{"formula": "bare W(110) slab", "case": "surface W atom (bonded to 10 W, and to Hf and I of the adsorbate; level with the adsorbate-free surface's top heavy atom; one of 4 alike) beside intact adsorbed HfI4, coverage 0.88 per nm²", "xc": "PBEsol ΔSCF on r2SCAN+rVV10 geometries", "remark": "its lab check passed, but had no case like this; partly dissociated, with a bond stretched by over 18%", "core-level W 4f7/2 binding energy (from the Fermi level, calibrated to one measured line) [eV]": 31.08, "core-level W 4f7/2 binding-energy shift (relative to the substrate's own line) [eV]": -0.31}